DFT results

Q: What does harmonic transition-state theory on optB88-vdW//rev-vdW-DF2 give for the dissociation step *(CH3)2NNH2 → *N(CH3)2 + *NH2 on F/Ru(0001) with 11.8 F atoms per nm² already on the surface (surface cell area 1.02 nm²) (remark: the same calculation in rev-vdW-DF2 missed its lab check on clean surfaces' barriers; the barrier may be too high, as the path starts above the reactants' lowest state; any barrier to entering the layer is left out; may be too fast, as any rise to the separated fragments isn't counted)?
A: The log10 of the reactive uptake coefficient at 300 °C, excluding site blocking by the layer is -0.5.

Task: estimate the harmonic transition-state theory on rev-vdW-DF2 result for the reaction Ir(EtCp)(chd)* → Ir(EtCp)* + chd* on Ir(211) precovered with 5.5 H per nm² (1.82 nm² cell, chd: 1,3-cyclohexadiene) (remark: this method missed its lab check on clean surfaces' barriers; DFT didn't follow the whole path; the saddle is mainly another motion than the bond's breaking; may be too fast, as any rise to the separated fragments isn't counted).
Answer: log10 of the reactive uptake coefficient at 300 °C, excluding site blocking by the layer 0.0

Q: What does harmonic transition-state theory on RPBE//rev-vdW-DF2 give for the reaction SiH2I2* → SiH2I* + I* on Si-terminated tetragonal MoSi2(112) precovered with 1.8 C6H6 per nm² (1.65 nm² cell)?
A: The log10 of the reactive uptake coefficient at 300 °C, excluding site blocking by the layer is -10.4.

Task: estimate the harmonic transition-state theory on rev-vdW-DF2 result for the reaction SiH3N(CH3)2* → N(CH3)2* + SiH3* on Si-terminated IrSi(011) (axes b < a < c) precovered with 7.6 Cl per nm² (surface cell area 1.57 nm²) (remark: this method missed its lab check on clean surfaces' barriers; the layer rearranges into a higher form than its reference, and a lower one may exist; may be too fast, as any rise to the separated fragments isn't counted).
Answer: log10 of the reactive uptake coefficient at 300 °C, excluding site blocking by the layer -19.1

Q: What does harmonic transition-state theory on optB88-vdW//rev-vdW-DF2 give for the reaction Si3H8* → SiH3SiHSiH3* + H* on Si-terminated tetragonal WSi2(112) precovered with 14.5 F per nm² (1.24 nm² cell) (remark: the same calculation in rev-vdW-DF2 missed its lab check on clean surfaces' barriers; the layer has a lower arrangement that the search missed; the surface itself rearranges; counts from the reactant's rearranged layer; the top may be too high, as its layer is in a higher form than the reactant's; may include a further rebuilding of the surface)?
A: The log10 of the reactive uptake coefficient at 300 °C, excluding site blocking by the layer is -7.7.

Task: estimate the harmonic transition-state theory on rev-vdW-DF2 result for the transfer of one chlorine atom from RhCl3* to the surface, leaving RhCl2*, on RhAl(110) (Al/Rh-terminated, 3.0 preadsorbed CH3CH(CH2)CH3/nm²) (surface cell area 1.01 nm²) (remark: this method missed its lab check on clean surfaces' barriers; the layer rearranges into a higher form than its reference, and a lower one may exist; may be too fast, as any rise to the separated fragments isn't counted).
Answer: log10 of the reactive uptake coefficient at 300 °C, excluding site blocking by the layer 0.0

Q: What does harmonic transition-state theory on RPBE//rev-vdW-DF2 give for the reaction SiH4* → SiH3* + H* on Si-terminated TaSi2(10-12) precovered with 3.9 N(CH3)2 per nm² (1.53 nm² cell) (remark: the layer rearranges into a higher form than its reference, and a lower one may exist)?
A: The log10 of the reactive uptake coefficient at 300 °C, excluding site blocking by the layer is -8.9.

Task: estimate the harmonic transition-state theory on RPBE//rev-vdW-DF2 result for the reaction Mo(PhMe)2* → Mo(cyclo[C(CH2)CHCHCHCHCH])(PhMe)* + H* on Mo(110) precovered with 1.1 PhMe per nm² (surface cell area 1.75 nm²) (remark: the barrier may be far too high, as the path may not begin at the reactant's lowest pose; any barrier to entering the layer is left out; may be too fast, as any rise to the separated fragments isn't counted).
Answer: log10 of the reactive uptake coefficient at 300 °C, excluding site blocking by the layer -11.8

Q: What does harmonic transition-state theory on optB88-vdW//rev-vdW-DF2 give for the elementary step SiCl4* → SiCl3* + Cl* on CoSi2(111) (Si termination) with acac pre-adsorbed at 3.4 per nm² (1.49 nm² cell, acac: acetylacetonate) (remark: the same calculation in rev-vdW-DF2 missed its lab check on clean surfaces' barriers; the layer has a lower arrangement that the search missed; the barrier may be too high, as the path starts above the reactants' lowest state; the surface itself rearranges; counts from the reactant's rearranged layer; the top may be too high, as its layer is in a higher form than the reactant's; the barrier may be too low, as DFT didn't follow the whole path; may be too fast, as any rise to the separated fragments isn't counted)?
A: The log10 of the reactive uptake coefficient at 300 °C, excluding site blocking by the layer is -3.5.

Task: estimate the harmonic transition-state theory on r²SCAN+rVV10//rev-vdW-DF2 result for HCl* decomposition into Cl* and H* on the Al-terminated (110) surface of Al3Ta precovered with 9.3 C atoms per nm² (surface cell area 1.4 nm²) (remark: the same calculation in rev-vdW-DF2 missed its lab check on clean surfaces' barriers; the layer has a lower arrangement that the search missed; the barrier may be far too high, as the path may not begin at the reactant's lowest pose; the surface itself rearranges; the layer rearranges into a higher form than its reference, and a lower one may exist; the search may have missed a lower arrangement of the layer; may include a further rebuilding of the surface; any barrier to entering the layer is left out).
Answer: log10 of the reactive uptake coefficient at 300 °C, excluding site blocking by the layer -1.0

Task: estimate the harmonic transition-state theory on rev-vdW-DF2 result for the reaction Ni(CH2CHCH2)(Cp)* → Ni(Cp)* + CH2CHCH2* on Al/Ni-terminated NiAl(110) precovered with 22.4 Ni per nm² (surface cell area 0.94 nm²) (remark: this method missed its lab check on clean surfaces' barriers; the surface itself rearranges; the layer rearranges into a higher form than its reference, and a lower one may exist; only an estimate, as no saddle converged; may be too fast, as any rise to the separated fragments isn't counted).
Answer: log10 γ at 300 °C, γ = reaction probability per gas-surface collision 0.0

Task: estimate the harmonic transition-state theory on optB88-vdW//rev-vdW-DF2 result for the reaction RuCl2(CO)3* → RuCl(CO)3* + Cl* on Ru/Si-terminated CsCl-type RuSi(110) precovered with 16.5 Ru per nm² (0.97 nm² cell) (remark: the same calculation in rev-vdW-DF2 missed its lab check on clean surfaces' barriers; the program warned about an electronic state; no saddle, as the path falls straight to the products; may be too fast, as any rise to the separated fragments isn't counted; further bonds break past the saddle).
Answer: log10 γ at 300 °C, γ = reaction probability per gas-surface collision 0.0

Task: estimate the harmonic transition-state theory on optB88-vdW//rev-vdW-DF2 result for the reaction Ni(iPr-dad)2* → Ni(iPr-dad)* + iPr-dad* on Ni/Si-terminated NiSi(111) precovered with 3.9 I per nm² (1.54 nm² cell, iPr-dad: 1,4-diisopropyl-1,4-diazabutadiene) (remark: the same calculation in rev-vdW-DF2 missed its lab check on clean surfaces' barriers; a lower path may have been missed; any barrier to entering the layer is left out; may be too fast, as any rise to the separated fragments isn't counted).
Answer: log10 of the reactive uptake coefficient at 300 °C, excluding site blocking by the layer -1.0

Task: estimate the harmonic transition-state theory on r²SCAN+rVV10//rev-vdW-DF2 result for the reaction HI* → H* + I* on Rh(111) precovered with 2.5 Me-amd per nm² (1.57 nm² cell, Me-amd: N,N'-dimethylacetamidinate) (remark: the same calculation in rev-vdW-DF2 missed its lab check on clean surfaces' barriers; any barrier to entering the layer is left out; the saddle is mainly another motion than the bond's breaking; the slab's lower magnetic state isn't used).
Answer: log10 of the reactive uptake coefficient at 300 °C, excluding site blocking by the layer 0.0

Q: What does harmonic transition-state theory on r²SCAN+rVV10//rev-vdW-DF2 give for the reaction Rh(CH2CHCH2)(CO)2* → Rh(CO)2* + CH2CHCH2* on Si-terminated MnP-type RhSi(011) (axes b < a < c) precovered with 12.6 H per nm² (surface cell area 1.58 nm²) (remark: the same calculation in rev-vdW-DF2 missed its lab check on clean surfaces' barriers; the surface itself rearranges; the layer rearranges into a higher form than its reference, and a lower one may exist; only an estimate, as no saddle converged; may be too fast, as any rise to the separated fragments isn't counted)?
A: The log10 of the reactive uptake coefficient at 300 °C, excluding site blocking by the layer is 0.0.

Q: What does harmonic transition-state theory on rev-vdW-DF2 give for the reaction AlH3(N(CH3)3)* → AlH3* + N(CH3)3* on Al/Sc-terminated Al3Sc(111) precovered with 6.9 Cl per nm² (1.16 nm² cell) (remark: this method missed its lab check on clean surfaces' barriers; only an estimate, as no saddle converged; may be too fast, as any rise to the separated fragments isn't counted)?
A: The log10 of the reactive uptake coefficient at 300 °C, excluding site blocking by the layer is -0.1.

Q: What does harmonic transition-state theory on RPBE//rev-vdW-DF2 give for the reaction SiH2I2* → SiH2I* + I* on Co/Si-terminated CoSi(100) precovered with 5.1 I per nm² (surface cell area 1.17 nm²) (remark: the layer rearranges into a higher form than its reference, and a lower one may exist; the search may have missed a lower arrangement of the layer; any barrier to entering the layer is left out; only an estimate, as no saddle converged)?
A: The log10 of the reactive uptake coefficient at 300 °C, excluding site blocking by the layer is -30.9.

Q: What does harmonic transition-state theory on rev-vdW-DF2 give for the reaction Ni(CH2CHCH2)(Cp)* → Ni(CH2CHCH)(Cp)* + H* on Ni-terminated δ-Ni2Si(100) (axes b < a < c) precovered with 1.9 CH2CHCH2 per nm² (surface cell area 1.05 nm²) (remark: this method missed its lab check on clean surfaces' barriers; the layer rearranges into a higher form than its reference, and a lower one may exist; may be too fast, as any rise to the separated fragments isn't counted)?
A: The log10 of the reactive uptake coefficient at 300 °C, excluding site blocking by the layer is 0.0.

Q: What does harmonic transition-state theory on r²SCAN+rVV10//rev-vdW-DF2 give for the reaction Si3H8* → SiH3SiH2* + SiH3* on Si-terminated C54-TiSi2(111) precovered with 4.4 CH3CH(CH3)O per nm² (1.36 nm² cell) (remark: the same calculation in rev-vdW-DF2 missed its lab check on clean surfaces' barriers; the layer has a lower arrangement that the search missed; the saddle has no imaginary mode on a rigid slab; the surface itself rearranges; counts from the reactant's rearranged layer; the top may be too high, as its layer is in a higher form than the reactant's; the search may have missed a lower arrangement of the layer)?
A: The log10 of the reactive uptake coefficient at 300 °C, excluding site blocking by the layer is -24.5.

Q: What does harmonic transition-state theory on rev-vdW-DF2 give for the reaction SiH3CH3* → CH3* + SiH3* on Si-terminated Mo3Si(110) precovered with 7.4 CH3 per nm² (surface cell area 1.35 nm²) (remark: this method missed its lab check on clean surfaces' barriers; the layer has a lower arrangement that the search missed; the layer rearranges into a higher form than its reference, and a lower one may exist)?
A: The log10 of the reactive uptake coefficient at 300 °C, excluding site blocking by the layer is -10.0.

Q: What does harmonic transition-state theory on RPBE//rev-vdW-DF2 give for the reaction Ru(tmm)(CO)3* → Ru(tmm)(CO)2* + CO* on Al-terminated RuAl(100) precovered with 5.0 C2H5 per nm² (1.61 nm² cell, tmm: trimethylenemethane) (remark: DFT didn't follow the whole path; may be too fast, as any rise to the separated fragments isn't counted)?
A: The log10 of the reactive uptake coefficient at 300 °C, excluding site blocking by the layer is -48.4.

Q: What does harmonic transition-state theory on rev-vdW-DF2 give for the reaction AlCl2F* → AlCl2* + F* on Al/Ir-terminated IrAl(110) precovered with 11.7 F per nm² (1.02 nm² cell) (remark: this method missed its lab check on clean surfaces' barriers; the layer has a lower arrangement that the search missed; the surface itself rearranges; the layer rearranges into a higher form than its reference, and a lower one may exist; may include a further rebuilding of the surface; any barrier to entering the layer is left out; only an estimate, as no saddle converged; may be too fast, as any rise to the separated fragments isn't counted)?
A: The log10 of the reactive uptake coefficient at 300 °C, excluding site blocking by the layer is -4.2.